First-principles data

Task: estimate the HSE06 result for Ga on Hf's site next to N on O's site in HfZrO4 in Pc (polar orthorhombic phase, Hf and Zr in alternate (001) planes, charge +1, spin 1/2, on the O site with 2 Hf and 1 Zr at a mean 2.11 Å, about C1 symmetry, nucleus: O with 1 Hf at 2.11 Å, 2 Zr at 2.11 to 2.23 Å and 1 Ga at 2.15 Å, 2.97 Å from the atom with the most spin).
Answer: oxygen-17 hyperfine interaction tensor eigenvalue closest to zero -1.14 MHz, ¹⁷O principal hyperfine coupling constant (middle by magnitude) -1.19 MHz, ¹⁷O A-tensor eigenvalue of largest magnitude -4.53 MHz and core correction A<sub>1c</sub> to the ¹⁷O Fermi-contact hyperfine coupling 0.61 MHz

Q: What does HSE06 give for the Ge-Ge pair (GeAl–GeAl) in alpha-aluminium oxide (charge -1, spin 1/2, about C1 symmetry, nucleus: O with 3 Al at 1.82 to 1.94 Å and 1 Ge at 2.04 Å, 2.04 Å from the atom with the most spin) (remark: this charge is never the stable one)?
A: The oxygen-17 hyperfine interaction tensor eigenvalue closest to zero is -136 MHz, the ¹⁷O principal hyperfine coupling constant (middle by magnitude) is -136 MHz, the ¹⁷O A-tensor eigenvalue of largest magnitude is -213 MHz and the core correction A<sub>1c</sub> to the ¹⁷O Fermi-contact hyperfine coupling is 19.1 MHz.